rhombohedral MgLaPd₄In₂ (space group R-3m), (11-20) slab, 11.3 Å film; PET-OMAD-S (machine-learned potential); surface energy 1.04 J/m2
orthorhombic Ti₃PdAl₂ (space group Cmmm), (100) slab, 5.7 Å film; DFT-PBEsol; calculated band gap 0.00 eV
orthorhombic MnFe₆Ga₆ (space group Immm); HSEsol; density of states within about 0.4 eV of the Fermi level 0.288 states/eV per atom; spin polarisation near the Fermi level -42.53 %; largest spin moment on one atom 4.122 μB
monoclinic ScAgSn₂Se₄ (space group P2/m), neutral Sn-on-Sc antisite (SnSc), 32-atom cell, from the pure elements; r2SCAN+SOC (remark: doubtful: it includes the strain energy of another functional's geometry); formation energy 3.07 eV
orthorhombic Co₂PtNi₃ (space group Amm2), (010) slab, 5.1 Å film; hybrid DFT (HSE06) (remark: doubtful: the run may have ended in a false, metastable or unconverged electronic or spin state); work function 4.45 eV
A15 Ti₃Ir (space group Pm-3n), substitutional Li on the Ti site (LiTi), 1 in 24; hybrid DFT (HSE06) (remark: doubtful: the cell isn't fully relaxed); substitution energy 1.51 eV
monoclinic ordered Sr₀.₅Ca₀.₅O₂ (space group C2/m); SevenNet-0+D3(BJ) (machine-learned potential); lowest optical phonon at the zone centre (negative if imaginary) 97.18 cm⁻¹
cubic Cs₂TaBr₆ (space group Fm-3m), neutral Ta vacancy (VTa), 36-atom cell; hybrid DFT (HSE06); density of states within about 0.4 eV of the Fermi level 0.424 states/eV per atom